Computed values

[DFT (PBE)] rhombohedral cadmium metastannate (R3c): harmonic average of the effective mass of holes over crystal directions = 2.231 mₑ
[DFT (r2SCAN)] cubic N₈SiTi₅ (F4̄3m), ε_biax = +1% in the (001) plane: harmonic average of the effective mass of holes over crystal directions = 0.683 mₑ, ΔE vs. the undeformed cell = 2.482 meV/atom, mean biaxial stress (tension positive) = 4.051 GPa